DFT results

* SrZn₂GaSi (space group I4mm, tetragonal): r²SCAN unscreened Drude plasma energy 4.88 eV, minimum unscreened ħω_p over polarizations 3.57 eV, lowest plasmon frequency 13.20 eV, solar absorptance at zero transmittance 46 %, visible light transmission (VLT) through a 10 nm film 24 %, spectral width of the indefinite-permittivity range 0.21 eV
* FrCuNiF₆ (space group Imma, orthorhombic): r2SCAN+U transport spin polarisation 100 %
* Mg₃RuPd₂In₃ (space group P6̄2m, hexagonal): r²SCAN electronic DOS at the Fermi energy 0.35 per eV per atom
* Fe₂TeSe (space group P4mm, tetragonal): r2SCAN+rVV10 4p orbital population per Se atom (occupied states) 4.7, Se 4p-band center vs. VBM (occupied states) -4.08 eV
* TlCaMnCl₆ (space group P3̄, trigonal): r2SCAN+U+rVV10 ⟨V_Bader⟩(Tl) 25.5 Å3, ⟨V_Bader⟩(Ca) 13.3 Å3, ⟨V_Bader⟩(Mn) 11.4 Å3, ⟨V_Bader⟩(Cl) 31.9 Å3
* Sc₅Bi₃ (space group P6₃/mcm, hexagonal): r²SCAN bulk elastic modulus 71 GPa
* Rb3RuO3 (space group Cmcm): r²SCAN ruthenium electric field gradient (Vzz) -20.0 ×10²¹ V/m², (Vxx − Vyy)/Vzz at the Ru site 0.45, Ru quadrupolar coupling magnitude 223 MHz, highest pure quadrupole resonance frequency of ruthenium 64.4 MHz
* niobium pentafluoride (NbF₅) (space group Pmc2₁, orthorhombic): r2SCAN+rVV10 shifted to the HSE06 gap direct optical absorption onset E_onset at 1 μm⁻¹ 7.21 eV, calculated offset of the absorption onset above the band gap 0.08 eV, direct optical absorption onset E_onset at 10 μm⁻¹ 7.78 eV, direct optical absorption coefficient α at λ = 589 nm 0.00 per μm, ideal solar cell efficiency for a 0.5 μm thick absorber with direct absorption only 0.0 %
* Ti₁₂ZnSn₃ (space group Pmmm, orthorhombic): r²SCAN enthalpy of formation -0.27 eV per atom
* YSc₂Sn (space group Cmcm, orthorhombic): r²SCAN calculated Eg (with SOC) 0.00 eV
* HfCuAl5 (space group P4/mmm): r²SCAN plasma frequency 6.22 eV, rms electron group velocity at EF 7.55 ×10⁵ m/s, interconnect figure of merit ρλ 10.5 ×10⁻¹⁶ Ω m², minimum plasma frequency 5.56 eV, maximum plasma energy ħω_p 6.53 eV, electrical resistivity times electron mean free path (ρ·λ) for transport along the best axis 10.1 ×10⁻¹⁶ Ω m²
* Ba₄Fe₃MoO₁₂ (space group P4/mmm, tetragonal): r2SCAN+U valence band effective density of states Nv at 300 K 4.6e+19 cm^-3, separation of the two highest valence bands in the VBM spin channel 0.17 eV, energy spacing ΔE between the α- and β-spin valence-band tops 0.06 eV
* Ta₅VMn₄ (space group P4/mmm, tetragonal): r²SCAN 5d orbital population per Ta atom (occupied states) 4.0, occupied Ta 5d band center relative to the Fermi level -2.62 eV, 3d orbital population per V atom (occupied states) 3.9, occupied V 3d band center relative to the Fermi level -1.50 eV, 3d orbital population per Mn atom (occupied states) 6.0, occupied Mn 3d band center relative to the Fermi level -1.87 eV
* AuSO4 (space group P-1): r2SCAN+rVV10 shifted to the HSE06 gap long-wavelength refractive index 2.40, ε∞ 5.76, real part of the complex refractive index at 589 nm 2.16, static electronic birefringence 1.146, double refraction for 589 nm light 1.042, direct optical absorption onset E_onset at 1 μm⁻¹ 1.21 eV
* C7H7CuINO2 (space group P21/c): r2SCAN+rVV10 mean Bader charge on nitrogen atoms -1.31 e, mean Bader charge on hydrogen atoms 0.16 e, mean Bader charge on copper atoms 0.47 e, mean Bader charge on carbon atoms 0.38 e, mean Bader charge on oxygen atoms -1.24 e, mean Bader charge on iodine atoms -0.45 e
* IrGa₃ (space group P4₂/mnm, tetragonal): r²SCAN calculated density 9.49 g/cm^3
* TlMnGe₂Br₈ (space group P1̄, triclinic): HSE06 calculated band gap 0.81 eV
* Ba₂NdCu₂NbO₈ (space group P4/mmm, tetragonal): r²SCAN ab-plane effective electron mass 0.71 m_e, electron mass parallel to the c-axis 4.3 m_e
* potassium hexabromoselenate (K₂SeBr₆) (space group P4/mnc, tetragonal): r2SCAN+rVV10 energy offset between the first and second valence bands 0.00 eV
* YCo₃O₆ (space group C2/m, monoclinic): r2SCAN+U hole effective mass at 5° from the c axis 3.0 m_e, hole mass transverse to that direction 2.8 m_e
* La₂MgNi₄As₃ (space group P4̄m2, tetragonal): r²SCAN calculated band gap 0.00 eV
* Mg(BF₄)₃ (space group P6₃/m, hexagonal): r2SCAN+rVV10 shear modulus of elasticity 12.2 GPa, Young's modulus E 31.5 GPa, transverse contraction ratio 0.29, calculated density 2.60 g/cm^3, bulk modulus of elasticity 21.0 GPa, elastic anisotropy index Aᵁ 6.9
* La3Ni4Ga2 (space group C2/m): r²SCAN minimum nickel–gallium bond distance d_min 2.43 Å, minimum lanthanum–nickel bond distance d_min 2.84 Å
* Sr₄P₂O (space group Cmce, orthorhombic): r2SCAN+rVV10 bulk elastic modulus 54 GPa